Simulation summary

B3LYP-D4/C-PCM predicts that the second transition state in the aqueous cleavage of the B-O bond of B(OH)2-OSi(OH)3 (a cluster model of borosilicate glass) by acid hydrolysis with H3O⁺ (1 further explicit water, etchant at 1 mol/L, associative path; at this point: H transfer) has a B-O bond distance (bond to the leaving group) of 1.528 angstrom and an abs(ν_imag) of 407 cm^-1.
B3LYP-D4/C-PCM predicts that the second transition state in the aqueous cleavage of the B-O bond of B(OH)2-OSi(OH)3 (a cluster model of borosilicate glass) by HO2⁻ (keeping its O-O bond) (3 further explicit waters, etchant at 1 mol/L, associative path; at this point: B-O breaks) has a B-O bond distance (bond to the leaving group) of 2.101 angstrom and an abs(ν_imag) of 204 cm^-1.